| Formula | Symmetry | System | Functional | 50% quantile of the κ<sub>L</sub>-weighted phonon frequency distribution [1/cm] | 90% quantile of the κ<sub>L</sub>-weighted phonon frequency distribution [1/cm] |
|---|---|---|---|---|---|
| BiCo2BP2O10 | P21/m | at 600 K | r2SCAN+U | 51 | 259 |
| orthorhombic Ag<sub>2</sub>O<sub>3</sub> | Fdd2 | at a temperature of 300 K | r²SCAN | 68 | 136 |